Calculated properties

With HSE06, we obtain for CuInAl4S8 (R3m) a calculated direct band gap of 2.02 eV.